Computed values

InP (space group F-43m), ordered substitutional alloy with Ga occupying 1/8 of the In sites, cell formula In7GaP8, SG F-43m, charge 0, shear plane (111), shear direction [11-2], other σ_ij = 0; r2SCAN; volumetric strain at a shear strain of 42%: -6.1 %
the reaction CH2C* → CH2* + C* on Al-terminated θ-CuAl2(001); harmonic transition-state theory on optB88-vdW//rev-vdW-DF2 (remark: the same calculation in rev-vdW-DF2 missed its lab check on barriers); log10(k_1/s⁻¹), forward step, T = 200 °C: -3.7; log10(k_1/s⁻¹), forward step, T = 300 °C: -0.8; log10(k_1/s⁻¹), forward step, T = 400 °C: 1.3; log10 of the reverse reaction rate per site in s⁻¹ at unit coverages and 300 °C: -2.7
O vacancy in an W(110)/amorphous Al2O3/W(110) stack with 6.2 more O per nm², interface #1, 3.8 Å from the electrode's outermost atomic layer, in amorphous Al2O3, CN = 3 (Al), 8.8×10¹³/cm²; HSE06 (remark: one site in one model; only metastable here; includes a wider rearrangement of the stack; not checked against measurements); E_f at the electrode's E_F (O2 molecule reference): 6.42 eV; ΔE_scav for O from this site to an interstitial position in the bulk-like part of the electrode (< 0 favourable): 7.18 eV; relocation energy of oxygen from this site to the nearest interface (negative if favorable): 2.24 eV
amorphous HfO2 on amorphous InGa3Zn2O8, O atom (bonded to 1 Ga at 1.86 Å, 1 Zn at 1.99 Å and 2 In at 2.32 to 2.37 Å; 3.1 Å from the defect's centre; 3.1 Å into the amorphous InGa3Zn2O8 from the interface) at C on O's site with added H (charge +3; 0.7 Å into the amorphous InGa3Zn2O8 from the interface) in a stack; r2SCAN ΔSCF on HSE06 geometries (remark: atoms' shifts narrowly missed their lab check; one small model of the interface; includes a wider rearrangement of the stack; atoms move off their sites; a lower structure may be missing); O 1s core-electron binding energy shift (ΔCEBE), zeroed at the interior average of the amorphous InGa3Zn2O8 film without the defect: 0.45 eV
a-MoO3 surface (4.1 OH nm⁻²) representing the native oxide of molybdenum, reaction MoCl5 → MoCl4* + Cl* at a full inhibitor layer of 3-hexyne (bound by hexyne + H* → C6H11*; 2.7 per nm²), less one molecule per cell,, in-plane cell area 1.46 nm²; r2SCAN+rVV10 (remark: not checked against measurements; one patch of a glass that a learned potential made; the top may be a constrained point on the way into the layer); apparent activation energy relative to the separated reactants: -0.58 eV; surface reaction barrier starting from the adsorbed state: 0.32 eV; transition-state destabilization by the inhibitor (positive if raised), inhibited minus uninhibited surface at their respective best sites: 0.19 eV
BF3 adsorbate on a distorted, bare cubic TaN(100) slab, associative (non-dissociative) adsorption at 0.65 nm⁻²; vdW-DF2 (remark: the thin slab distorts; the surface is metastable, as it has a lower form); shortest interfacial B-N bond, adsorbate B to substrate N: 1.50 Å
α-cristobalite SiO2(101) with single silanols (one OH per surface Si) at 4.9 per nm², reaction O-Sn(NMe2)3* + H → O-Sn(NMe2)2(NMeCH2)* + H2 (hydrogen abstraction by a radical; following O-H* + Sn(NMe2)4 → O-Sn(NMe2)3* + HNMe2; the grafted Sn is bonded to one O of the surface), in-plane supercell area 1.63 nm²; r2SCAN+rVV10; zero-point vibrational energy (ZPVE) correction to the adsorption energy of the reactant before it reacts: 0.00 eV; zero-point energy correction to the reaction energy from the separated reactants to the separated products: -0.10 eV
gas-phase reaction V(NEtMe)4 → V(NEtMe)3 + NEtMe; PBE0-D3(BJ); length of the V-N bond to the dissociating ligand before dissociation: 1.861 Å; total Wiberg-Mayer bond index to the leaving ligand: 0.93; reciprocal of the compliance constant of the bond that breaks: 317 N/m; Bader fragment charge of the leaving ligand before dissociation: -0.49 e; electronic dissociation energy to frozen fragments: 321 kJ mol⁻¹
clean W(110), reaction HfCp(OMe)3 → Hf(OMe)3* + C5H5* (HfCp(OMe)3 = (cyclopentadienyl)trimethoxohafnium), cell footprint 1.13 nm², gas pressure set to 10 Pa; transition-state theory on optB88-vdW//r2SCAN+rVV10 (remark: r2SCAN+rVV10 missed its lab check on sticking probabilities; the product can fall back, so it assumes a further step that takes 1 s; with estimated vibrations); log10(net TOF / s⁻¹) at 150 °C, without competing reactions: -3.6; log10(net TOF / s⁻¹) at 250 °C, without competing reactions: -0.5; log10(net TOF / s⁻¹) at 350 °C, without competing reactions: 0.3; log10(net TOF / s⁻¹) at 450 °C, without competing reactions: 0.3
aqueous cleavage of the Si-H bond of Si(OSiH3)3-H (a cluster model of silicon's native oxide) by water (helped by H3PO4), explicit solvation by 3 further H2O, 1 mol dm⁻³ etchant, associative mechanism as an alternative to the lowest route found; LC-ωPBE-D3(BJ)/SMD//B3LYP-D4 (remark: this method missed its lab check); Gibbs energy of activation at 25 °C taken as the largest increase from the reactants or any preceding minimum: 113.6 kJ mol⁻¹
first transition state in the aqueous oxidation of the Si-Ge bond of Si(GeH3)2F-GeH3 (a cluster model of SiGe) by peracetic acid, 3 further explicit waters, etchant at 1 mol/L, multistep oxidation; at this point: Si-O forms and H transfer; B3LYP-D4/C-PCM; r(Si–Ge_leaving): 2.397 Å; imaginary frequency (absolute value): 84 cm⁻¹; forming Si–O bond distance: 2.102 Å; entering group–reaction centre–leaving group angle: 89 deg
amorphous indium gallium zinc oxide with an atomic ratio of In:Ga:Zn = 1:2:1, Zn atom (bonded to 5 O at 2.00 to 2.24 Å), quenched, defect-free, sample ID 4; r2SCAN with semicore states (remark: such values missed their lab check; a learned potential made the glass); QCC C_Q for Zn-67: 22.7 MHz
HfH2F2⁺(g) dissociating from its rearranged geometry to HfH2F(g) and F⁺(g); ωB97M-V//ωB97X-D3(BJ) (remark: not checked against measurements; a structure keeps a stray imaginary mode); reaction energy for dissociation at 0 K: 15.26 eV
β-Si3N4(0001) (6.0 NH2/nm², 6.0 NH/nm²), C atom (in C2F3O2, which has no bond to the surface; bonded to 2 O and C) of reacted CF3COOH (split into C2F3O2 (with no bond to the surface) and H (on N)), adsorption density 0.67 nm⁻²; PBEsol ΔSCF on r2SCAN+rVV10 geometries (remark: its lab check passed, but had no case like this; other products may be lower; less sure, as electrons probably drifted into a level that the hole pulls down); C 1s binding energy (referenced to the vacuum level of the adsorbate-free surface, calibrated to one measured line): 292.24 eV
ionizing collision of an electron with a free SiCl2(NiPr2) molecule producing SiCl(NiPr2) + Cl⁺ + 2e; ωB97M-V//ωB97X-D3(BJ) (remark: not checked against measurements); thermodynamic threshold energy at 0 K: 15.61 eV
substitutional I at a top-layer Al site of the Al-terminated Al3Ti(110) surface, I displaced from the lattice site after relaxation; rev-vdW-DF2 (remark: this method missed its lab check on pure metals); substitutional formation energy E_f (μ_I from gaseous HI minus 1/2 H2, μ_Al from bulk solid Al): -0.69 eV; segregation energy relative to the equivalent site 5.4 Å below the surface (negative if this site is favored): -2.34 eV
amorphous In-Ga-O with In:Ga = 3:1, In atom (with a share of the trapped electrons; neighbours O at 2.05, 2.12 and 2.13 Å; nearest metal In at 2.84 Å; 2.87 Å from the defect) at interstitial H (charge -1; as a hydroxyl; nearest metals In at 2.6 Å, In at 2.7 Å, In at 2.8 Å, In at 2.9 Å and In at 3.1 Å); r2SCAN (remark: such values missed their lab check, which had only other elements; a learned potential made the glass; it may ionize in a larger cell; metals trap two of the electrons, and in HSE06 such forms are almost never as stable as charge +1; the sign means little, as η is near 1); ¹¹⁵In C_Q: 190 MHz; quadrupolar asymmetry parameter η_Q: 0.96
rutile-structured TiO2 with 2 calcium substituted for titanium and 2 missing oxygen atoms per 8 formula units, lowest arrangement found, stress-free, space group Ima2, the ideal rutile cell's axes a ≤ b; r2SCAN+rVV10 (remark: not checked against measurements; the rutile cell is probably only metastable; the rutile cell is partly reconstructed; undoped rutile TiO2 comes out much too soft; includes local shifts around the defects); polar displacement parallel to a averaged over titanium sites: 0.004 Å; b component of the average Ti polar displacement: 0.004 Å; mean Ti polar displacement along the c axis: 0.000 Å; ionic polarization calculated from formal charges: 7.9 μC/cm²
InAs, molybdenum atom occupying an indium lattice site (Mo_In); HSE06 (remark: a further charge may be stable; this method missed its lab check); highest stable defect charge state: 1 e; lowest charge state that is stable: 0.00 e
Ge-substituted perovskite SrTiO3 (1 Ge on Ti sites per 8 formula units), stress-free, space group R3, pseudocubic axes a ≤ b ≤ c; PBEsol (remark: the same calculation in PBEsol on the r2SCAN+rVV10 structure missed its lab check; its symmetry isn't settled); aa component of the electronic dielectric tensor: 6.02; high-frequency dielectric constant along b: 6.02; high-frequency dielectric constant along c: 6.02
amorphous InGaZnO4 of low density (5.24 g/cm³), Ga atom (bonded to 4 O at 1.79 to 1.91 Å), defect-free, quenched sample 8; HSE06 on r2SCAN geometries (remark: such values missed their lab check; a learned potential made the glass); gallium-71 quadrupolar coupling C_Q: -23.0 MHz
hydroxylated alpha-phase Al2O3 (0001) with 15.3 × 10¹⁴ bridging OH groups per cm², C atom (in C2H6AlO3; bonded to 3 H and Al) of the adsorbed product of the step O-AlMe2* + O3 → O-AlMe(OOOMe)* (earlier: AlMe3 monomer binds at O-H and loses Me as CH4), adsorption density 0.73 nm⁻²; PBEsol ΔSCF on r2SCAN+rVV10 geometries (remark: its lab check passed, but had no case like this; the product may have lower forms); C 1s binding energy (referenced to the vacuum level of the adsorbate-free surface, calibrated to one measured line): 287.27 eV
amorphous In-Ga-Zn oxide (In:Ga:Zn = 4:2:3), O atom (of a hydroxyl; neighbours Zn at 1.97 Å (which has 4 O), In at 2.11 Å (5 O); H at 0.967 Å; 0.97 Å from the defect) at interstitial H (charge +1; as a hydroxyl; nearest metals Zn at 2.5 Å, In at 2.6 Å, Ga at 2.6 Å, In at 3.3 Å and Ga at 3.4 Å); LAK on r2SCAN geometries (remark: such values missed their lab check; a learned potential made the glass; includes a lasting rearrangement of the glass); ¹⁷O NMR quadrupolar coupling parameter C_Q: -6.36 MHz; quadrupolar asymmetry parameter η_Q: 0.58
β-Ga2O3 (space group C2/m), erbium atom occupying a gallium lattice site (Er_Ga), Ga_oct site, q = 0; r2SCAN; minimum principal value of the onsite force-constant tensor Φ_ii of the erbium atom: 14.6 eV/Å²; intermediate principal value of the onsite force-constant tensor Φ_ii of the erbium atom: 20.4 eV/Å²; largest eigenvalue of the on-site force-constant matrix of Er: 23.6 eV/Å²
amorphous In-Zn-O with In:Zn = 5:1, O atom (bonded to 3 In; 2.98 Å from the defect) at interstitial H (charge +1; as a hydroxyl; nearest metals In at 2.5 Å, In at 2.7 Å, In at 2.8 Å, In at 2.8 Å and In at 2.9 Å); LAK on r2SCAN geometries (remark: such values missed their lab check; a learned potential made the glass); ¹⁷O NMR quadrupolar coupling parameter C_Q: 3.20 MHz
gas-phase reaction Nb(iPr)Cl4 → NbCl4 + iPr; r2SCAN-D4//PBE0-D3(BJ) (remark: not checked against measurements); bond dissociation enthalpy, ΔH_298: 134.5 kJ mol⁻¹
hydroxyl-covered monoclinic ZrO2(-111) with a bridging OH density of 4.5 × 10¹⁴ cm⁻², surface Zr atom (bonded to 6 O; 1.4 Å below the adsorbate-free surface's top heavy atom) beside the adsorbed product of the step O-H* + O-Hf(C5H5)(NMe2)2* → (O)2Hf(C5H5)(NMe2)* + HNMe2 (earlier: HfCp(NMe2)3 binds at O-H and loses NMe2 as HNMe2), adsorption density 0.75 nm⁻²; PBEsol ΔSCF on r2SCAN+rVV10 geometries (remark: its lab check passed, but had no case like this; the product may have lower forms; less sure for a transition metal in a compound); Zr 3d5/2 core-level shift with respect to the substrate line: 0.29 eV
clean Ru(0001), reaction HfCl4 → HfCl3* + Cl* at a full inhibitor layer of benzaldehyde (bound by benzaldehyde → C7H5O* + ½ H2; 2.5 per nm²), cell footprint 1.57 nm², gas pressure set to 10 Pa; transition-state theory on r2SCAN+rVV10 (remark: not checked against measurements; the inhibitors move aside, over an unknown barrier; the product can fall back, so it assumes a further step that takes 1 s; with estimated vibrations); log10(net TOF / s⁻¹) at 150 °C, without competing reactions: -5.9; log10(net TOF / s⁻¹) at 250 °C, without competing reactions: -6.1; log10(net TOF / s⁻¹) at 350 °C, without competing reactions: -7.2
amorphous indium gallium zinc oxide with an atomic ratio of In:Ga:Zn = 1:1:4, O atom (bonded to 1 In, 1 Ga and 1 Zn at 1.83 to 2.08 Å), quenched, defect-free, sample ID 1; r2SCAN with semicore states (remark: such values missed their lab check; a learned potential made the glass; the sign means little, as η is near 1); ¹⁷O NMR quadrupolar coupling parameter C_Q: 4.23 MHz
Mg-Ti co-doped wurtzite Al0.67Sc0.33N with 4.17% Mg and 4.17% Ti on the cation sites, zero stress, single Al28Sc16Ti2Mg2N48 SQS, monodomain state; LDA (remark: the same calculation in r2SCAN+rVV10 missed its lab check); piezoelectric charge constant d33: 51.7 pm/V; piezoelectric charge constant d31: -17.8 pm/V; piezoelectric charge constant d15: -2.2 pm/V; effective d33,f of a film clamped by its substrate, along c: 19.87 pm/V
H/Si(001)-(2×1), H-covered everywhere but the reaction site, reaction AsH2* + H* → AsH* + H2(g) (elimination from an adsorbed fragment; the group's H leaves with the other site's H) at the two atoms of one dimer (Ge-AsH2 and Ge-H), in-plane supercell area 2.36 nm²; rev-vdW-DF2//r2SCAN+rVV10 (remark: not checked against measurements; a spin crossing wasn't calculated; its electronic state is in doubt); E_act: 1.56 eV; energetic span of the reaction path, desorption included (largest rise from any state to a later one): 1.67 eV
atomic F on the Al/Sc-terminated Al3Sc(111) surface, the most weakly bound atom of an adsorbed layer of 4.6 F atoms/nm² (4 per cell), with the others left on the surface, most stable site; rev-vdW-DF2; max. host atom displacement (combined effect of all F in the cell): 0.41 Å; energy cost of the host-lattice distortion caused by all F atoms in the cell together: 0.95 eV